Simulation summary

When Al0.75Sc0.25N, layered hexagonal, buckling suppressed by constraint, Y dopant on 8.33% of cation sites (unstressed, disorder represented by a single Al32Sc12Y4N48 quasirandom cell) is calculated with HSE06 on r2SCAN+rVV10 geometries (remark: not checked against measurements), the energy relative to the wurtzite-type (B4) structure is 119.4 meV per formula unit. We ran DFT (PBEsol) on Yb-doped rocksalt AlN with 33.3% of the cation sites substituted (unstressed, disorder represented by a single Al32Yb16N48 quasirandom cell) (remark: the same calculation in r2SCAN+rVV10 missed its lab check) and found that its energy relative to the wurtzite-type (B4) structure is 189.4 meV per formula unit. We ran HSE06 on r2SCAN+rVV10 geometries on rock salt Ga0.75Sc0.25N with compensating vacancies on 4.17% of the cation sites and compensating vacancies on 4.17% of the N sites (unstressed, disorder represented by a single Ga34Sc12N46 quasirandom cell) (remark: the same calculation in r2SCAN+rVV10 missed its lab check) and found that its energy relative to the wurtzite-type (B4) structure is 403.5 meV per formula unit. When zinc blende AlN with Sb on 25% of the cation sites (stress-free, one quasi-random Al36Sb12N48 cell) is calculated with DFT (LDA) (remark: not checked against measurements), the energy relative to the wurtzite-type (B4) structure is 41.3 meV per formula unit. When zinc blende Ga0.75Sc0.25N with Y on 8.33% of the cation sites (stress-free, one quasi-random Ga32Sc12Y4N48 cell) is calculated with DFT (LDA) (remark: not checked against measurements), the energy relative to the wurtzite-type (B4) structure is 65.9 meV per formula unit. When zb-Al0.75Sc0.25N with 12.5% of the cations replaced by Mg and 4.17% of the N sites left vacant for charge compensation (unstressed, disorder represented by a single Al30Sc12Mg6N46 quasirandom cell) is calculated with HSE06 on r2SCAN+rVV10 geometries (remark: not checked against measurements), the energy relative to the wurtzite-type (B4) structure is 119.2 meV per formula unit. We ran HSE06 on r2SCAN+rVV10 geometries on zb-AlN:Cr with Cr on 25% of cation sites (unstressed, disorder represented by a single Al36Cr12N48 quasirandom cell) (remark: not checked against measurements; a structure has almost no gap, so the k-mesh may be too coarse; an electronic state is unsure) and found that its energy relative to the wurtzite-type (B4) structure is 41.6 meV per formula unit. We ran r2SCAN+rVV10 on zinc blende Al0.67Sc0.33N with O on 6.25% of the anion sites and compensating vacancies on 2.08% of the cation sites (stress-free, one quasi-random Al31Sc16N45O3 cell) (remark: not checked against measurements) and found that its energy relative to the wurtzite-type (B4) structure is 117.1 meV per formula unit. When ZnO, layered hexagonal, buckling suppressed by constraint, Ca dopant on 25% of cation sites (unstressed, disorder represented by a single Zn36Ca12O48 quasirandom cell) is calculated with DFT (PBEsol) (remark: not checked against measurements), the energy relative to the wurtzite-type (B4) structure is 79.2 meV per formula unit. When zinc blende AlN with In on 25% of the cation sites (stress-free, one quasi-random Al36In12N48 cell) is calculated with DFT (PBEsol) (remark: not checked against measurements), the energy relative to the wurtzite-type (B4) structure is -17.9 meV per formula unit. We ran DFT (PBEsol) on zinc-blende-type GaN alloyed with Si, with cation-site fractions of 12.5% Si and 4.17% compensating vacancies (unstressed, disorder represented by a single Ga40Si6N48 quasirandom cell) (remark: not checked against measurements) and found that its energy relative to the wurtzite-type (B4) structure is 12.4 meV per formula unit. When layered hexagonal (held flat) GaN with Sc on 33.3% of the cation sites, with the dopants confined to every second basal plane (stress-free, Ga32Sc16N48 cell) is calculated with DFT (PBEsol) (remark: not checked against measurements), the energy relative to the wurtzite-type (B4) structure is 197.9 meV per formula unit. When rocksalt AlN co-doped with 8.33% Mg on the cation sublattice and 8.33% O on the anion sublattice (unstressed, disorder represented by a single Al44Mg4N44O4 quasirandom cell) is calculated with DFT (PBEsol) (remark: the same calculation in r2SCAN+rVV10 missed its lab check), the energy relative to the wurtzite-type (B4) structure is 168.8 meV per formula unit. When Be-doped Al0.67Sc0.33N in the planar-constrained layered hexagonal phase (6.25% cation substitution, compensating vacancies at 2.08% of N sites) (unstressed, disorder represented by a single Al29Sc16Be3N47 quasirandom cell) is calculated with DFT (r2SCAN) (remark: not checked against measurements), the energy relative to the wurtzite-type (B4) structure is 102.4 meV per formula unit. When rocksalt Al0.67Sc0.33N co-doped with 4.17% Be on the cation sublattice and 4.17% O on the anion sublattice (unstressed, disorder represented by a single Al30Sc16Be2N46O2 quasirandom cell) is calculated with DFT (LDA) (remark: the same calculation in r2SCAN+rVV10 missed its lab check), the energy relative to the wurtzite-type (B4) structure is 19.2 meV per formula unit. We ran DFT (PBEsol) on zb-ZnO:Cd with Cd on 50% of cation sites (unstressed, disorder represented by a single Zn24Cd24O48 quasirandom cell) (remark: not checked against measurements) and found that its energy relative to the wurtzite-type (B4) structure is 14.7 meV per formula unit. When AlN:Mg,Zr (12.5 and 12.5 cat%, respectively), layered hexagonal structure with the layers fixed flat (unstressed, disorder represented by a single Al36Mg6Zr6N48 quasirandom cell) is calculated with DFT (LDA) (remark: not checked against measurements), the energy relative to the wurtzite-type (B4) structure is 78.7 meV per formula unit. We ran r2SCAN+rVV10 on GaN, layered hexagonal, buckling suppressed by constraint, Gd dopant on 50% of cation sites (unstressed, disorder represented by a single Ga24Gd24N48 quasirandom cell) (remark: not checked against measurements) and found that its energy relative to the wurtzite-type (B4) structure is 171.2 meV per formula unit. When Sc-substituted GaN (layered hexagonal, no buckling allowed, 16.7 cation% Sc in total, packed plane by plane into adjoining basal planes) (Ga40Sc8N48 supercell, zero stress) is calculated with HSE06 on r2SCAN+rVV10 geometries (remark: not checked against measurements), the energy relative to the wurtzite-type (B4) structure is 366.1 meV per formula unit. When zinc blende AlN with Nd on 8.33% of the cation sites (stress-free, one quasi-random Al44Nd4N48 cell) is calculated with DFT (LDA) (remark: not checked against measurements), the energy relative to the wurtzite-type (B4) structure is 47.1 meV per formula unit. We ran DFT (r2SCAN) on zb-GaN:In with In on 33.3% of cation sites (unstressed, disorder represented by a single Ga32In16N48 quasirandom cell) (remark: not checked against measurements) and found that its energy relative to the wurtzite-type (B4) structure is 12.1 meV per formula unit. When AlN, layered hexagonal, buckling suppressed by constraint, Y dopant on 4.17% of cation sites (unstressed, disorder represented by a single Al46Y2N48 quasirandom cell) is calculated with r2SCAN+rVV10 (remark: not checked against measurements), the energy relative to the wurtzite-type (B4) structure is 221.7 meV per formula unit. We ran r2SCAN+rVV10 on layered hexagonal (held flat) ZnO with Be on 16.7% of the cation sites (stress-free, one quasi-random Zn40Be8O48 cell) (remark: not checked against measurements) and found that its energy relative to the wurtzite-type (B4) structure is 170.4 meV per formula unit. When layered hexagonal (held flat) GaN with Y on 33.3% of the cation sites (stress-free, one quasi-random Ga32Y16N48 cell) is calculated with DFT (PBEsol) (remark: not checked against measurements), the energy relative to the wurtzite-type (B4) structure is 225.7 meV per formula unit.